Simulation summary

With PET-OMat-S (machine-learned potential), we obtain for Zn$_{4}$O$_{3}$S(100) (I$\bar{4}$2m, No. 121) (7.2 Å film) a surface energy σ of 1.4 J/m².
Calculations on the (001) surface of SrMg2Ag (Cmcm) (8.4 Å film) with HSE yield an average DOS within approximately ±0.2 eV of the Fermi level of 0.410 states/eV per atom.
Calculations on the (101) surface of Y5RuCu4 (P4/mmm) (10.0 Å film) with r2SCAN+SOC yield a work function Φ of 3.4 eV.
Calculations on Co$_{2}$Pd$_{2}$Ni (R3m, No. 160) with HSE12s yield a calculated band gap E$_{g}$ of 0.0 eV.
Calculations on Li$_{2}$Ta$_{3}$N$_{5}$(001) (C2/m, No. 12) (9.6 Å film) with r2SCAN+D3(BJ) yield a calculated band gap E$_{g}$ of 0.0 eV.
Calculations on cristobalite-type GeO$_{2}$(001) (P4$_{1}$2$_{1}$2, No. 92) (5.4 Å film) with r²SCAN yield a conduction band minimum below the vacuum level of 5.7 eV.
Calculations on TiFe$_{2}$Al$_{5}$(100) (I4/mmm, No. 139) (7.8 Å film) with r²SCAN yield a work function Φ of 4.4 eV.
With PET-OMAD-S (machine-learned potential), we obtain for TaPd$_{6}$Cu$_{5}$(010) (Cmmm, No. 65) (17.6 Å film) a surface energy σ of 1.7 J/m².
With HSE, we obtain for AgAlTe$_{2}$(110) (Pmn2$_{1}$, No. 31) (7.9 Å film) a conduction band minimum below the vacuum level of 3.8 eV.
Calculations on a lithium atom occupying a silicon lattice site in orthorhombic SiSe$_{2}$ (Ibam, No. 72) (1 in 12) with BEEF-vdW yield a substitutional energy of 2.1 eV.
With EV93, we obtain for PdSn(11$\bar{2}$0) (P6$_{3}$/mmc, No. 194) (6.1 Å film) a work function Φ of 3.9 eV.
With r²SCAN, we obtain for Ir substituting for Co in Ti4CoAl3 (Cm) (1 in 5) an a of 10.66 angstrom, a b lattice parameter of 3.019 angstrom, a c-axis lattice parameter of 9.153 angstrom, an average distance from the dopant site to its 12 nearest neighbors of 2.757 angstrom and a relative change in volume per atom of 0.730 %.
Calculations on a calcium atom occupying a lutetium lattice site in LuCuSi (P6$_{3}$/mmc, No. 194) (1 in 8) with r²SCAN yield an average DOS within approximately ±0.4 eV of the Fermi level of 0.283 states/eV per atom.
With r2SCAN+D3(BJ)-ATM, we obtain for a neutral hydrogen interstitial defect in AuAg$_{14}$Zn (Amm2, No. 38) (32-atom cell, from the pure elements) a formation enthalpy of 0.7 eV.
Calculations on ScRu2CP (Cmcm) with r²SCAN yield an atomic volume of 14 Å³/atom.
With HSE, we obtain for Cs$_{4}$PtO$_{4}$ (I4/m, No. 87) an average DOS within approximately ±0.4 eV of the Fermi level of 0.044 states/eV per atom.